formula	symmetry	case	method	surface energy σ [J/m^2]
HfMnP	No. 62	(210) surface plane	r2SCAN	1.79